First-principles data

formula	symmetry	case	functional	remark	result
bare TiN(100) surface	-	MoOCl4 adsorbed on a full inhibitor layer of acetylacetone (enol) (bound by Hacac → C5H7O2* + ½ H2; 3.4 per nm²), 1.78 nm² supercell, gas pressure 10 Pa	transition-state theory on r²SCAN+rVV10	not checked against measurements; each molecule is taken to wait as the bound ion; its electronic state is in doubt; the adsorbed precursor is ionized, so this holds only at about one per cell; with estimated vibrations	lg θeq for molecular adsorption at 400 °C, with no reactions considered 0.0
a-InGaZnO (In:Ga:Zn = 1:1:2)	-	In atom (neighbours O at 2.14, 2.14, 2.15, 2.16, 2.33 and 2.35 Å; nearest metal In at 3.17 Å; 2.94 Å from the defect) at interstitial H (charge 0; as H on metal; nearest metals Zn at 1.8 Å, Ga at 2.7 Å, Zn at 2.9 Å, In at 2.9 Å and In at 3.2 Å)	HSE06 on r²SCAN geometries	a learned potential made the glass; the structure isn't a minimum in HSE06; this method's Ga and In couplings were 30 to 70% too small in two measured radicals; the isotropic part lacks core polarization; this form is never the stable one in HSE06	¹¹⁵In hyperfine tensor average (Axx + Ayy + Azz)/3 -37.9 MHz; smallest-magnitude principal value of the ¹¹⁵In hyperfine tensor -37.0 MHz; principal ¹¹⁵In hyperfine coupling constant of intermediate magnitude -37.8 MHz; ¹¹⁵In hyperfine coupling tensor principal component (largest in magnitude) -38.8 MHz
reaction Al(N(CH3)2)2(CH3)* → Al(N(CH3)2)(CH3)* + N(CH3)2* on Al-terminated Al3Ta(110)	-	-	rev-vdW-DF2	this method missed its lab check	Ea from the adsorbed reactant 0.86 eV; transition-state energy relative to the gas-phase reactant -2.02 eV
an O vacancy in amorphous In-Ga-Zn oxide (In:Ga:Zn = 2:3:1)	-	-	HISS	a learned potential made the glass; not checked against measurements	standard deviation across samples of the long-range diffusion barrier starting from the lowest-energy site, charge +2 0.34 eV
dissociative attachment process e + TeI2 → I + TeI⁻ in the gas phase	-	-	ωB97M-V//ωB97X-D3(BJ)	not checked against measurements	reaction threshold energy from thermochemistry at 0 K -0.97 eV
gaseous Ni(PF3)2⁻	-	doublet, anion of: bis(trifluorophosphine)nickel	ωB97X-D3(BJ)	-	Ni–P distance (center to ligand) 2.008 Å; P–Ni–P angle 122 °
Sc7Cl10	C2/m	-	rev-vdW-DF2	not checked against measurements; has imaginary modes; open d shells are described poorly without a U	ΔfH at T = 298 K, harmonic, referenced to Sc(s) + Cl2(g) at p(Cl2) = 1 bar -1.867 eV/atom
NiZnSb	F-43m	-	PBEsol + Boltzmann transport with electron-phonon scattering	the same calculation in r2SCAN missed its lab check	intrinsic (phonon-limited) resistivity ρ at 295 K 7.64 μΩ·cm; EMFP at 295 K (ρλ product / phonon-limited resistivity) 12.8 nm
gas-phase dissociation WOF4(OMe2) → WOF3(OMe2) + F	-	-	B2GP-PLYP-D3(BJ)//ωB97X-D3(BJ)	not checked against measurements	BDE at 0 K 5.19 eV
gaseous PH(SiH3)⁻	-	singlet, anion of: hydrido(silyl)phosphorus	ωB97X-D3(BJ)	-	P–H distance (center to ligand) 1.429 Å; phosphorus–silicon distance 2.172 Å; H–P–Si angle 92 °
amorphous In-Ga oxide (In:Ga = 3:1)	-	O atom (bonded to 3 In at 2.07 to 2.13 Å), defect-free, quenched sample 4	r²SCAN with semicore states	such values missed their lab check; a learned potential made the glass	¹⁷O NMR quadrupolar coupling parameter C_Q 5.89 MHz
(433) TB in C11b MoSi2	-	-	DFT (PBEsol)	not checked against measurements	grain-boundary energy, γGB 1.787 J/m2
hydrolytic Ge–Si cleavage facilitated by aqueous F⁻ in a GeH2(SiH3)-SiH3 cluster representing SiGe	-	1 M etchant, +3 explicit H2O, direct reaction, no adduct formed	ωB97M-V/SMD//B3LYP-D4	this method missed its lab check; rough, as its top isn't a saddle; ωB97M-V's barriers for Ge and SiGe are far above those from measured etch rates	ΔG‡ at 25 °C (maximum rise in G from the reactants or any prior minimum) 174.1 kJ mol⁻¹; log₁₀(k_TST/s⁻¹) per bond (25 °C, [etchant] = 1 M) -17.7; base-10 logarithm of the second-order rate constant per bond in L/(mol·s) from the Eyring equation at 25 °C and infinite dilution -17.7
Al2O3 on the cation-terminated (001) face of In0.5Ga0.5As	-	In atom (bonded to 3 O at 2.08 to 2.29 Å and 2 As at 2.64 to 2.76 Å; 0.3 Å into the In0.5Ga0.5As from the interface) in a stack	HSE06 hybrid DFT	one small model of the interface; the alloy is an ordered stand-in	IAO-derived net atomic charge q(In) in the ground state 0.89 e
wurtzite GaN with Mg on 25% of the cation sites and Zr on 25% of the cation sites	-	stress-free, one quasi-random Ga24Mg12Zr12N48 cell, single domain	r2SCAN meta-GGA	not checked against measurements	piezoelectric stress coefficient e33 2.55 C/m2; piezoelectric stress coefficient e31 -0.50 C/m2; piezoelectric stress coefficient e15 -0.24 C/m2; e31,f -2.13 C/m2
Ru(0001) with a quarter monolayer of atomic oxygen adsorbed at hcp hollows in a (2×2) arrangement	-	surface Ru atom (bonded to H and 9 Ru; 1.2 Å below the adsorbate-free surface's top heavy atom; one of 2 alike) beside reacted SiH3Cl (split into ClHSi (on O and Ru) and 2 × H (on Ru)), coverage 0.99 × 10¹⁴ cm⁻²	r²SCAN+rVV10	other products may be lower	Ru–H bond length 1.91 Å; shortest Ru–Ru bond 2.54 Å; maximum Ru–Ru bond length 2.74 Å
Cu2O(100) with 5.6 bridging OH per nm² (a model of copper's native oxide)	-	reaction RuCpEt(CO)2 → C9H9O2Ru* + H* (by C-H scission; RuCpEt(CO)2 = dicarbonyl(cyclopentadienyl)(ethyl)ruthenium), 1.43 nm² cell, gas at 10 Pa	transition-state theory on HSE06-D3(BJ)//r²SCAN+rVV10	r2SCAN+rVV10 missed its lab check on sticking probabilities; a by-product's leaving isn't counted; the product can fall back, so it assumes a further step that takes 1 s; with estimated vibrations	log10 of net reaction events per site per second at 150 °C, disregarding competing reactions -6.7; log10 of net reaction events per site per second at 250 °C, disregarding competing reactions -5.9; log10 of net reaction events per site per second at 350 °C, disregarding competing reactions -7.0; log10 of net reaction events per site per second at 450 °C, disregarding competing reactions -7.9
an interstitial N2 molecule in amorphous In-Ga-Zn oxide (In:Ga:Zn = 5:1:3)	-	at a site beside a void where it rests at charge 0 as an N2 molecule, with N bonded to In at 2.63 Å, and N bonded to Zn at 2.14 Å, Fermi level at the conduction band minimum, against N2 gas	HSE06 hybrid DFT	a learned potential made the glass; not checked against measurements; without dispersion; one site in one model	defect formation energy, q = 0 2.16 eV
abstraction reaction RhCl(CO)2 + SiCl3 → Rh(CO)2 + SiCl4 in the gas phase	-	-	PBE0-D3(BJ)//ωB97X-D3(BJ)	the same calculation in ωB97M-V missed its lab check on transition metals' reaction enthalpies	ΔH_rxn at 298 K -83.3 kJ mol⁻¹
bare (110) face of tungsten	-	HfCl4 adsorbed on a full inhibitor layer of bis(dimethylamino)dimethylsilane (bound by SiMe2(NMe2)2 → SiC4H12N* + C2H6N*; 1.3 per nm²), less one molecule per cell,, simulation cell cross-section 1.48 nm²	transition-state theory on optB88-vdW//r²SCAN+rVV10	not checked against measurements; with estimated vibrations	Arrhenius E_des for intact molecular desorption at 250 °C 2.52 eV; log10 of the molecular desorption rate constant in s⁻¹ at 150 °C -11.7; log10 of the molecular desorption rate constant in s⁻¹ at 250 °C -5.9; log10 of the molecular desorption rate constant in s⁻¹ at 350 °C -2.0
gas-phase dissociative electron attachment e⁻ + SiCl(OEt) → SiCl⁻ + OEt	-	-	B2GP-PLYP-D3(BJ)//ωB97X-D3(BJ)	not checked against measurements; a structure keeps a stray imaginary mode	reaction threshold energy from thermochemistry at 0 K 3.64 eV
gaseous SiCpH3	-	-	PBE0-D3(BJ)	-	dipole moment 0.35 D; HOMO energy, E_HOMO -6.50 eV; computed HOMO-LUMO energy gap 5.83 eV; zero-point vibrational energy (ZPVE) 284.3 kJ mol⁻¹; S⦵(298 K) 328 J/(mol K); harmonic frequency of the strongest IR band 2208 1/cm
a-InGaZnO (In:Ga:Zn = 3:2:1)	-	In atom (neighbours O at 2.11, 2.13, 2.17, 2.18, 2.20 and 2.61 Å; nearest metal Zn at 3.14 Å; 3.73 Å from the defect) at an O vacancy (charge +1; the missing O was bonded to 2 In and 2 Ga; nearest metals In at 2.1 Å, Ga at 2.3 Å, In at 2.3 Å, Ga at 2.4 Å and In at 3.0 Å)	HSE06 on r²SCAN geometries	not checked against measurements; a learned potential made the glass; it may ionize in a larger cell; this method's Ga and In couplings were 30 to 70% too small in two measured radicals; the isotropic part lacks core polarization; this form is never the stable one in HSE06	¹¹⁵In hyperfine tensor average (Axx + Ayy + Azz)/3 218 MHz; smallest-magnitude principal value of the ¹¹⁵In hyperfine tensor 218 MHz; principal ¹¹⁵In hyperfine coupling constant of intermediate magnitude 218 MHz; ¹¹⁵In hyperfine coupling tensor principal component (largest in magnitude) 220 MHz
Ta(HI)NI3 adsorbed on (10-11)-oriented ε-TaN terminated by nitrogen atoms	-	-	rev-vdW-DF2	some starts fell apart, so it may be short-lived	shortest bond between an Ta atom of the adsorbate and an Ta atom of the surface 3.01 Å; d_min(I–Ta), adsorbate I to surface Ta 2.77 Å; d_min(N–Ta), adsorbate N to surface Ta 2.07 Å; d_max(Ta-I) within the adsorbate 3.26 Å; I–H bond length in the adsorbate 1.65 Å; Ta–N bond length in the adsorbate 1.84 Å
gas-phase reaction CH2ICHO → CH2CO + HI	-	-	transition-state theory on PBE0-D3(BJ)//ωB97M-V with Lindemann falloff	the same calculation in ωB97M-V missed its lab check on main-group rates	log10 of the rate coefficient in s⁻¹ at 300 °C with N2 as bath gas at 100 Pa -4.3
α-quartz SiO2	-	Al–C defect pair (Al_Si–C_O), in the q = +3 charge state	r2SCAN meta-GGA	-	average partial charge from Bader analysis of 2 oxygen atoms 3.5 Å away from the defect center -1.62 e; O Bader charge (one atom, 3.6 Å from the defect center) -1.57 e; average partial charge from Bader analysis of 2 oxygen atoms 3.9 Å away from the defect center -1.60 e; O Bader charge (one atom, 4.2 Å from the defect center) -1.65 e; O Bader charge (one atom, 4.3 Å from the defect center) -1.60 e; Si Bader charge (one atom, 4.7 Å from the defect center) 3.21 e
low-density a-InGaZnO4 (ρ = 5.24 g/cm³)	-	O atom (bonded to 2 In, 1 Ga and 1 Zn; 3.41 Å from the defect) at interstitial H (charge +1; as a hydroxyl; nearest metals Ga at 2.4 Å, Zn at 2.5 Å, In at 2.9 Å, Zn at 2.9 Å and Zn at 3.0 Å)	HSE06 on r²SCAN geometries	such values missed their lab check; a learned potential made the glass; includes a lasting rearrangement of the glass	¹⁷O NMR quadrupolar coupling parameter C_Q 2.25 MHz
W in place of one Al atom 4.9 Å below the Al/Sc-terminated Al3Sc(111) surface	-	-	rev-vdW-DF2	this method missed its lab check on pure metals	energy to replace one aluminum atom with tungsten using the elemental solids as reservoirs 1.49 eV
pristine monolayer hexagonal BN (h-BN), free-standing, with a single potassium atom on it	-	saddle-point geometry for through-sheet diffusion	r²SCAN+rVV10	-	magnitude of z relative to the sheet midplane 0.02 Å; Bader partial charge of potassium 0.76 e; Hirshfeld moment on K 0.09 Bohr magnetons; net magnetic moment (spin) 1 Bohr magnetons; r_min(K–B) 2.32 Å; r_min(K–N) 2.33 Å
HfO2:Cd (6.25 cat%) in the monoclinic P21/c phase with compensating V_O on 3.12% of sites	-	fully relaxed Hf30Cd2O62 supercell, one special quasi-random structure	DFT-LDA	not checked against measurements	average high-frequency dielectric constant ε∞ 4.92
Si(100)-2×1 fully covered by H–Si–Si–OH dimers with the same orientation along the row	-	MoO2Cl2 adsorbed, simulation cell cross-section 1.18 nm²	r²SCAN+rVV10	not checked against measurements	molecular adsorption energy (negative if bound) -0.95 eV
amorphous Si3N4 with 4.3 NH2 and 4.3 NH per nm²	-	Mo(CO)6 adsorbed on a full inhibitor layer of 2,2,6,6-tetramethyl-3,5-heptanedione (enol) (bound by Hthd + NH2* → C11H19O2* + NH3; 1.7 per nm²), less one molecule per cell,, 1.16 nm² cell, gas at 10 Pa	transition-state theory on HSE06-D3(BJ)//r²SCAN+rVV10	not checked against measurements; one patch of a glass that a learned potential made; the reference layer relaxed to a lower form; the slab has a lower form; with estimated vibrations	lg θeq for molecular adsorption at 250 °C, with no reactions considered -6.1